crystal, system, method, remark, result
wurtzite-type AlN doped with silicon on 2.08% of the cation sites and carbon on 2.08% of the anion sites, "unstressed, one Al47SiCN47 SQS, +P to −P along the lowest unconstrained path located, 48 f.u. switched", DFT-r2SCAN, not checked against measurements, ferroelectric switching energy barrier 86.4 meV per formula unit
bare ruthenium (0001) substrate, "band of the up-and-down vibration of H bonded to three Ru (mixed with the in-plane vibration of H bonded to three Ru; one mode per cell) at the reacting site before the step SiH3* → SiH2* + H* (earlier: SiH4 dissociates at its bond to H), A_cell = 1.0 nm²", r2SCAN+rVV10, "such values missed their lab check in r2SCAN+rVV10; other bonds also changed, which the equation doesn't show", harmonic frequency 1305 cm-1; harmonic vibrational frequency upon H-to-D isotopic substitution 926 cm-1
amorphous In-Ga-Zn-O (In:Ga:Zn = 4:1:1), metal with a share of the trapped electrons at an O vacancy holding one H (charge -1; with two electrons trapped on metals), DFT-r2SCAN, "such values missed their lab check, which had only other elements; a learned potential made the glass; most sites may ionize in a larger cell; some sites aren't minima in HSE06; some sites include a lasting rearrangement of the glass; most sites are probably less stable than at charge +1", "average absolute ¹¹⁵In quadrupole coupling constant C_Q over 33 sites occupied by In 239 MHz; unsigned quadrupolar coupling C_Q of the ¹¹⁵In nucleus, lowest value among 33 sites where the species is In 109 MHz; ¹¹⁵In nuclear quadrupole coupling constant C_Q (absolute value, maximum over 33 indium sites) 405 MHz; 1σ scatter of absolute ¹¹⁵In C_Q values over 33 sites occupied by In 66 MHz; mean abs(C_Q) of ¹¹⁵In bonded to 3 O (5 sites) 253 MHz; mean abs(C_Q) of ¹¹⁵In bonded to 4 O (18 sites) 248 MHz"
cubic gallium arsenide, "V_Ga–N_As center, charge -1, C3v symmetry, atom: the defect's N, with 3 Ga as neighbours", DFT-r2SCAN, the ground state's spin is unsure; the cell may be too small, "largest eigenvalue of the on-site force-constant matrix (all other atoms held fixed) 17.8 eV/Å²; self-force constant along the middle principal axis with the rest of the lattice frozen 17.8 eV/Å²; on-site IFC (softest axis, other atoms fixed) 3.56 eV/Å²"
melt-quenched amorphous InGaZnO4 (quench rate 3 K/ps), nearest metal to an H on metal at an O vacancy holding one H (charge +1), DFT-r2SCAN, such values missed their lab check; a learned potential made the glass; some sites include a lasting rearrangement of the glass, "absolute ⁶⁷Zn C_Q (mean of 9 sites where that metal is Zn) 22.4 MHz; min abs(C_Q) of ⁶⁷Zn over 9 sites where the atom is Zn 9.8 MHz; maximum absolute nuclear quadrupole coupling constant C_Q of zinc-67 among 9 sites where that atom is zinc 29.7 MHz; site-to-site variation in the absolute ⁶⁷Zn quadrupole coupling constant C_Q (1σ, 9 zinc sites) 6.1 MHz; average magnitude of C_Q(⁷¹Ga) over 10 such Ga sites 16.1 MHz; lowest gallium-71 quadrupolar coupling magnitude C_Q across 10 sites where the atom is gallium 10.0 MHz"
"O interstitial at the a-SiO2/a-InGaZnO4 interface, structural model 2", "6.3 Å into the amorphous InGaZnO4 from interface 2, bonded to 1 Ga + 1 In + 1 Zn at charge +2, bonded to 1 Ga + 1 In + 1 Zn at charge -2", HISS, one site in one model; the defect moves or rebonds away from this site; the same calculation in HSE06 missed its lab check, (+1/0) charge transition level above the a-InGaZnO4 VBM 1.57 eV
Al(N(CH3)2)(dmap) adsorbed on Al-terminated NiAl(100), dmap: 1-dimethylamino-2-propoxide, r2SCAN+rVV10//rev-vdW-DF2, the same calculation in rev-vdW-DF2 missed its lab check, "E_form (ref. Al(s), CH4(g), H2O(g), NH3(g), H2(g)) 2.66 eV"
a-In-Ga-O (cation ratio In:Ga = 2:1), "Ga atom (bonded to 4 O; 2.40 Å from the defect) at interstitial H (charge -1; as H on metal; nearest metals In at 1.8 Å, In at 2.0 Å, Ga at 2.4 Å, Ga at 3.3 Å and Ga at 3.6 Å)", DFT-r2SCAN, "not checked against measurements; a learned potential made the glass; usually not the lowest form at this charge; without the cell's charged background, about 0.2 eV higher per unit of positive charge; with the core hole its sign may differ", "initial-state chemical shift of the Ga 1s binding energy from its mean in the defect-free film 0.11 eV; Ga 1s binding energy shift in the initial-state approximation, relative to the same atom without the defect -0.17 eV"